Simulation summary

| Formula | Method | Remark | Result |
|---|---|---|---|
| Fm-3m SrSe(100) on F-43m ZrCoBi(100) | r²SCAN+rVV10 | - | work of separation per unit area 1.45 J/m²; d_min (film–substrate) 2.61 Å; interface dipole Δ -1.45 eV |
| Sb2Se3 (100)/Bi2S3 (100) junction, lattice match 2 | r²SCAN+rVV10 | - | work of separation per unit area 0.231 J/m²; d_min (film–substrate) 3.23 Å; interface dipole Δ -0.103 eV |
| Im-3m Cs(111) on P63/mmc MoS2(0001) | r²SCAN+rVV10 | this method failed a lab check: work of separation | work of separation per unit area 0.562 J/m² |
| BaSiO3 (001)/InGaN2 (110) [wurtzite (10-10)] junction | r²SCAN+rVV10 | - | work of separation per unit area 1.47 J/m²; d_min (film–substrate) 1.98 Å; interface dipole Δ -1.91 eV |
| NaCl (100)/La2SiO5 (10-1) junction | r²SCAN+rVV10 | - | work of separation per unit area 0.409 J/m²; d_min (film–substrate) 2.29 Å; interface dipole Δ -0.0811 eV |
| Pr2O2S (0001)/PbBr2 (100) junction, lattice match 3 | r²SCAN+rVV10 | - | work of separation per unit area 0.333 J/m²; d_min (film–substrate) 2.20 Å; interface dipole Δ -0.678 eV |
| Cd(0001) on Mo2C(111) (ζ-Fe2N structure) | r²SCAN+rVV10 | - | interface separation energy 2.29 J/m²; work of adhesion (lesser of the work of separation and twice the metal surface energy) 0.919 J/m²; contact angle 0 °; interface spacing 1.54 Å |
| K2SiF6 (111)/In2Ge2O7 (110) junction | r²SCAN+rVV10 | - | work of separation per unit area 0.383 J/m²; d_min (film–substrate) 2.51 Å; interface dipole Δ -1.47 eV |
| Pmmn RuB2(001) on C2/m Ga2O3(100) | r²SCAN+rVV10 | this method failed a lab check: work of separation | work of separation per unit area 1.61 J/m² |
| I4/mmm Ba4As2O(101) on Fm-3m MgO(100) | r²SCAN+rVV10 | - | work of separation per unit area 0.471 J/m²; d_min (film–substrate) 2.08 Å; interface dipole Δ -0.817 eV |
| P63/mmc BN(0001) on F-43m ZnS(110) | r²SCAN+rVV10 | - | work of separation per unit area 0.256 J/m²; d_min (film–substrate) 3.30 Å; interface dipole Δ -0.214 eV |
| RuO2 (110)/BaPd (010) junction | r²SCAN+rVV10 | - | work of separation per unit area 2.14 J/m²; d_min (film–substrate) 2.56 Å; interfacial contact potential 3.37 eV |